First-principles data

Task: estimate the HSE06 result for monoclinic Li2CaCeTe4 (space group P2/m).
Answer: calculated bandgap 1.1 eV

Q: What does HSE06 give for triclinic CsLi7(P2O7)2 (space group P-1)?
A: The calculated bandgap is 7.3 eV.

Task: estimate the HSE06 result for LiZnPO4·H2O (space group Pca21).
Answer: calculated bandgap 6.4 eV

Q: What does HSE06 give for triclinic C24H23NO5S (space group P1)?
A: The calculated bandgap is 3.1 eV.

Q: What does HSE06 give for monoclinic CsSc5S8 (space group C2/m)?
A: The calculated bandgap is 2.5 eV.

Q: What does HSE06 give for monoclinic MnF4 (space group P2_1/c)?
A: The calculated bandgap is 4.5 eV.

Q: What does HSE06 give for orthorhombic Li2SrSbH (space group Cmcm)?
A: The calculated bandgap is 1.6 eV.

Task: estimate the HSE06 result for monoclinic RbHBrF (space group Cm).
Answer: calculated bandgap 5.9 eV

Q: What does HSE06 give for monoclinic Mg2MnTaO6 (space group P2_1/m)?
A: The calculated bandgap is 2.4 eV.

Q: What does HSE06 give for cubic Cs2KIrF6 (space group Fm-3m)?
A: The calculated bandgap is 4.7 eV.

Q: What does HSE06 give for tetragonal Sc2MgGeC (space group P4/mmm)?
A: The calculated bandgap is 0.0 eV.

Task: estimate the r2SCAN result for tetragonal FeRhGa2 (space group P4/mmm).
Answer: calculated bandgap 0.0 eV